Simulation summary

## rhombohedral ScSb₃S₆ in #148
DFT-r2SCAN results
density: 3.791 g/cm³
mean distance to the nearest neighbour: 2.471 Å
lattice constant a: 12.22 Å
lattice constant c: 12.24 Å
mean distance from Sb to its 6 nearest neighbours: 2.879 Å